Within HSE06, a substitutional O impurity at the C site (site 2 of 5) in 15R-silicon carbide in R3m (site fraction 1/35) (remark: doubtful: it includes the strain energy of another functional's geometry) is found to have a substitution energy of 0.8 eV.

Re substituting for W in WTi3C4 in I4/mmm (1 in 4) was studied in r2SCAN, where its substitution energy equals 0.9 eV.

Sb substituting for Ge in HfGeO4 in P-421m (1 in 4) was studied in PET-MAD-S 1.6+D3(BJ) (machine-learned potential), where its substitution energy equals 1.4 eV.

Within r2SCAN, Fe substituting for Ni in NiWO4 in P2/c (1 in 4) (remark: doubtful: it includes the strain energy of another functional's geometry) is found to have a substitution energy of -0.2 eV.